Calculated properties

Task: estimate the an independent-particle absorption spectrum (r²SCAN+rVV10, shifted to HSE06's gap) result for Ba<sub>3</sub>Al<sub>2</sub>Te<sub>6</sub> (C2/c).
Answer: birefringence at 589 nm 0.084, index of refraction at 589 nm 2.73 and calculated absorption onset relative to the band gap 0.32 eV

Q: What does an independent-particle absorption spectrum (r²SCAN, shifted to HSE06's gap) give for Hg3Ge3Si5O17 (P1)?
A: The birefringence at 589 nm is 0.589, the index of refraction at 589 nm is 2.01 and the calculated absorption onset relative to the band gap is 0.65 eV.

Task: estimate the an independent-particle absorption spectrum (r²SCAN+rVV10, shifted to HSE06's gap) result for BaTa<sub>2</sub>S<sub>4</sub> (Pmm2).
Answer: birefringence at 589 nm 1.519, index of refraction at 589 nm 3.87 and calculated absorption onset relative to the band gap 0.34 eV

Task: estimate the an independent-particle absorption spectrum (r²SCAN+rVV10, shifted to HSE06's gap) result for CsAg<sub>3</sub>S<sub>2</sub> (C2/m).
Answer: birefringence at 589 nm 0.193, index of refraction at 589 nm 2.77 and calculated absorption onset relative to the band gap 0.05 eV

Task: estimate the an independent-particle absorption spectrum (r²SCAN+rVV10, shifted to HSE06's gap) result for Hg<sub>3</sub>Sb<sub>2</sub>O<sub>2</sub>F<sub>8</sub> (P-1).
Answer: birefringence at 589 nm 3.051, index of refraction at 589 nm 3.15 and calculated absorption onset relative to the band gap 0.01 eV

Task: estimate the an independent-particle absorption spectrum (r²SCAN+rVV10, shifted to HSE06's gap) result for CsBrCl<sub>4</sub> (P-1).
Answer: birefringence at 589 nm 0.784, index of refraction at 589 nm 2.06 and calculated absorption onset relative to the band gap 0.11 eV

Task: estimate the an independent-particle absorption spectrum (r²SCAN+rVV10, shifted to HSE06's gap) result for NaCuSe (P6<sub>3</sub>/mmc).
Answer: birefringence at 589 nm 0.608, index of refraction at 589 nm 2.72 and calculated absorption onset relative to the band gap 0.00 eV

Task: estimate the an independent-particle absorption spectrum (r²SCAN+rVV10, shifted to HSE06's gap) result for AlPSe<sub>4</sub> (I222).
Answer: birefringence at 589 nm 0.243, index of refraction at 589 nm 2.45 and calculated absorption onset relative to the band gap 0.68 eV

Q: What does an independent-particle absorption spectrum (r²SCAN+rVV10, shifted to HSE06's gap) give for ZnP<sub>2</sub>S<sub>3</sub> (P3)?
A: The birefringence at 589 nm is 0.296, the index of refraction at 589 nm is 2.48 and the calculated absorption onset relative to the band gap is 0.43 eV.

Q: What does an independent-particle absorption spectrum (r²SCAN, shifted to HSE06's gap) give for Sn<sub>2</sub>O<sub>3</sub> (ditin trioxide) (P2<sub>1</sub>/c)?
A: The birefringence at 589 nm is 0.092, the index of refraction at 589 nm is 2.33 and the calculated absorption onset relative to the band gap is 0.23 eV.

Task: estimate the an independent-particle absorption spectrum (r²SCAN+rVV10, shifted to HSE06's gap) result for MgAl<sub>2</sub>S<sub>4</sub> (magnesium thioaluminate) (R-3m).
Answer: birefringence at 589 nm 0.066, index of refraction at 589 nm 2.25 and calculated absorption onset relative to the band gap 1.23 eV

Task: estimate the an independent-particle absorption spectrum (r²SCAN, shifted to HSE06's gap) result for Hg6Sb2OF12 (P1).
Answer: birefringence at 589 nm 0.307, index of refraction at 589 nm 1.94 and calculated absorption onset relative to the band gap 0.15 eV